rev-vdW-DF2 predicts that SnPO3 (space group C2/m) has a mean distance from the O site to its first shell of neighbours of 1.558 Å.
r2SCAN+D3(BJ) gives VO4 (space group #15) a mean distance from the O site to its first shell of neighbours of 1.449 Å.